Calculated properties

Compound & Symmetry & Method & Elastic tensor component C11 [GPa] & Elastic tensor component C12 [GPa] & Elastic tensor component C13 [GPa] & Elastic tensor component C33 [GPa] & Elastic tensor component C44 [GPa] \\
\hline
trigonal Sn₃C₂Ge & P3m1 & PET-OMAD-S (machine-learned potential) & 125.0 & 53.98 & 32.32 & 108.5 & -14.57 \\